Cu₄As₆N₁₂O [I4̄3m], P = 3 GPa by PBEsol+DMFT → largest lasting moment of a d shell in the paramagnet 0.913 μB, largest instantaneous moment of a d shell 0.969 μB
ZrRuSi [P-62m] by PBEsol+DMFT → largest lasting moment of a d shell in the paramagnet 0.066 μB, largest instantaneous moment of a d shell 1.482 μB, mass enhancement of the quasiparticles 1.081
manganese(II) carbodiimide [P6₃/mmc], in the CoCN₂ lattice by PBEsol+DMFT → largest lasting moment of a d shell in the paramagnet 4.461 μB, largest instantaneous moment of a d shell 4.522 μB
Cu2GaMnSe4 [Ama2] by PBEsol+DMFT (remark: not the ground state) → largest lasting moment of a d shell in the paramagnet 4.325 μB, largest instantaneous moment of a d shell 4.384 μB
FeCo₃Cd₄ intermetallic [P4/mmm] by PBEsol+DMFT → largest lasting moment of a d shell in the paramagnet 2.389 μB, largest instantaneous moment of a d shell 2.604 μB
FeAgO₄ (iron silver oxide) [I4̄] by PBEsol+DMFT → largest lasting moment of a d shell in the paramagnet 0.842 μB, largest instantaneous moment of a d shell 1.874 μB
ScNiCoGe (scandium nickel cobalt germanide) [F4̄3m], P = 15 GPa by PBEsol+DMFT → largest lasting moment of a d shell in the paramagnet 0.384 μB, largest instantaneous moment of a d shell 1.399 μB, mass enhancement of the quasiparticles 1.515
TiBi intermetallic [P6₃/mmc], starting from the NiAs-type structure by PBEsol+DMFT → largest lasting moment of a d shell in the paramagnet 0.355 μB, largest instantaneous moment of a d shell 1.697 μB, mass enhancement of the quasiparticles 1.384
Ag₃Mn₃VS₈ (silver manganese vanadium sulfide) [R3̄m] by PBEsol+DMFT → largest lasting moment of a d shell in the paramagnet 3.505 μB, largest instantaneous moment of a d shell 3.698 μB
L12 Ni₃Fe, biaxially strained by +4.5% in the (111) plane, cell otherwise fixed by PBEsol+DMFT → largest lasting moment of a d shell in the paramagnet 2.688 μB, largest instantaneous moment of a d shell 2.860 μB
CsFeSb (cesium iron antimonide) [P4/nmm], P = 4 GPa by PBEsol+DMFT → largest lasting moment of a d shell in the paramagnet 1.318 μB, largest instantaneous moment of a d shell 2.157 μB, mass enhancement of the quasiparticles 2.766
Ti₃SiO [Cmcm] by PBEsol+DMFT → largest lasting moment of a d shell in the paramagnet 0.110 μB, largest instantaneous moment of a d shell 1.613 μB, mass enhancement of the quasiparticles 1.206
FePt₆Au intermetallic [P4/mmm] by PBEsol+DMFT → largest lasting moment of a d shell in the paramagnet 2.901 μB, largest instantaneous moment of a d shell 3.046 μB
Ni₂CuSe₆ (nickel copper selenide) [C2/m], uniaxial strain ∥ [010]: -2% by PBEsol+DMFT → largest lasting moment of a d shell in the paramagnet 0.058 μB, largest instantaneous moment of a d shell 1.075 μB, mass enhancement of the quasiparticles 1.076
SrMoTeO₆ [P312] by PBEsol+DMFT → largest lasting moment of a d shell in the paramagnet 0.026 μB, largest instantaneous moment of a d shell 1.581 μB
CoPdAu₂Sn₄ intermetallic [C2/m] by PBEsol+DMFT → largest lasting moment of a d shell in the paramagnet 0.254 μB, largest instantaneous moment of a d shell 1.384 μB, mass enhancement of the quasiparticles 1.206
MoNi₇ intermetallic [Fm3̄m], biaxially strained by -4.5% in the (001) plane, cell otherwise fixed by PBEsol+DMFT → largest lasting moment of a d shell in the paramagnet 0.333 μB, largest instantaneous moment of a d shell 1.761 μB, mass enhancement of the quasiparticles 1.648
BaCr₂O₄ (barium chromium oxide) [Imma] by PBEsol+DMFT (remark: not the ground state) → largest lasting moment of a d shell in the paramagnet 2.971 μB, largest instantaneous moment of a d shell 3.103 μB
MnPt₂ intermetallic [Pnma] by PBEsol+DMFT → largest lasting moment of a d shell in the paramagnet 3.811 μB, largest instantaneous moment of a d shell 3.935 μB
Sc₃Zr₃MnSb₂ (scandium zirconium manganese antimonide) [P6̄2m], P = 1 GPa by PBEsol+DMFT → largest lasting moment of a d shell in the paramagnet 0.630 μB, largest instantaneous moment of a d shell 2.065 μB, mass enhancement of the quasiparticles 1.127
CrNi₂Ga intermetallic [P4/mmm] by PBEsol+DMFT → largest lasting moment of a d shell in the paramagnet 3.502 μB, largest instantaneous moment of a d shell 3.740 μB
Mn3Al5 [Cmmm], +1.5% biaxial strain in the (001) plane by PBEsol+DMFT → largest lasting moment of a d shell in the paramagnet 2.394 μB, largest instantaneous moment of a d shell 2.844 μB
Fe2Co3 [P3m1], -2% uniaxial strain along [0001] by PBEsol+DMFT → largest lasting moment of a d shell in the paramagnet 1.190 μB, largest instantaneous moment of a d shell 2.149 μB, mass enhancement of the quasiparticles 2.093
TaRuNi₄ intermetallic [F4̄3m] by PBEsol+DMFT → largest lasting moment of a d shell in the paramagnet 0.269 μB, largest instantaneous moment of a d shell 1.536 μB, mass enhancement of the quasiparticles 1.589
FeNi₆Ge (iron nickel germanide) [P4/mmm], uniaxial strain ∥ [001]: +1.6% by PBEsol+DMFT → largest lasting moment of a d shell in the paramagnet 2.574 μB, largest instantaneous moment of a d shell 2.787 μB
Co2PtGa3 [P4/mmm] by PBEsol+DMFT → largest lasting moment of a d shell in the paramagnet 0.118 μB, largest instantaneous moment of a d shell 1.364 μB, mass enhancement of the quasiparticles 1.290
Pt5Ni4Au [P4/mmm] by PBEsol+DMFT → largest lasting moment of a d shell in the paramagnet 0.351 μB, largest instantaneous moment of a d shell 1.065 μB, mass enhancement of the quasiparticles 1.571
BaMn₂Ge₂ (barium manganese germanide) [I4/mmm], biaxially strained by +1% in the (001) plane by PBEsol+DMFT → largest lasting moment of a d shell in the paramagnet 2.535 μB, largest instantaneous moment of a d shell 2.991 μB
MnFe₃Pd₃Ni intermetallic [Pmm2], biaxially strained by +2.4% in the (001) plane by PBEsol+DMFT → largest lasting moment of a d shell in the paramagnet 3.843 μB, largest instantaneous moment of a d shell 3.948 μB
Sc₃VIr₄ intermetallic [R3̄m] by PBEsol+DMFT → largest lasting moment of a d shell in the paramagnet 1.766 μB, largest instantaneous moment of a d shell 2.374 μB, mass enhancement of the quasiparticles 2.354
MoPt₂Se₆ (molybdenum platinum selenide) [C2/m] by PBEsol+DMFT → largest lasting moment of a d shell in the paramagnet 1.872 μB, largest instantaneous moment of a d shell 2.441 μB
LaCrC2 [Amm2], at 8 GPa by PBEsol+DMFT → largest lasting moment of a d shell in the paramagnet 0.864 μB, largest instantaneous moment of a d shell 2.130 μB, mass enhancement of the quasiparticles 1.768